SevenNet-l3i5+D3(BJ) (machine-learned potential) run on ordered Sc0.5Al0.5N (P3m1), +1.5% strain applied along the [0001] axis finished: atomic volume = 12 Å³/atom